DFT results

formula & symmetry & system & theory & ²⁷Al CQ [MHz] & EFG asymmetry parameter η & spin density integrated over the atom's Voronoi cell [electrons] & d-orbital spin population in the atom's PAW sphere [electrons] \\
\hline
wurtzite AlN & P63mc, #186 & Pd replacing Al, charge -2, spin 1/2, about Cs symmetry, nucleus: Al with 4 N at 1.81 to 1.91 Å, 3.2 Å from the atom with the most spin & HSE06 hybrid DFT & -6.47 & 0.02 & 0.002 & 0.001 \\